DFT results

Formula & Symmetry & Case & Method & Cleavage energy [J/m2] \\
\hline
orthorhombic platinum disulphide (PtS$_{2}$) & Pbca & ultrathin sheet, 2 monolayers & rev-vdW-DF2 & 0.39 \\